DFT results

Crystal & Space group & Case & Functional & Result \\
\hline
tetragonal In$_2$RbClBr$_2$ & I4/mmm, #139 & - & PBEsol & wavenumber of the lowest-lying optical phonon at the Brillouin zone centre (negative if imaginary) 18.24 cm⁻¹; mean high-frequency relative permittivity 5.158; static refractive index n(0) averaged over directions 2.271 \\
orthorhombic Pd$_2$W & Immm, #71 & +1% (001) biaxial strain & PBEsol & wavenumber of the lowest-lying optical phonon at the Brillouin zone centre (negative if imaginary) 115.3 cm⁻¹ \\